When a Ga atom (neighbours O at 1.82, 1.84 and 1.87 Å; H at 1.61 Å; nearest metal Ga at 3.04 Å; 1.61 Å from the defect) at an O vacancy holding two H (charge 0; as two H on metals; the missing O was bonded to 2 In and 1 Ga; nearest metals Ga at 1.8 Å, In at 2.3 Å, In at 2.4 Å, Ga at 3.2 Å and Ga at 3.4 Å) in amorphous InGaZnO4 of low density (5.24 g/cm³) is calculated with r²SCAN ΔSCF (remark: not checked against measurements; a learned potential made the glass), the core-level Ga 2p binding-energy shift (relative to its element's mean in the defect-free film) is 0.20 eV.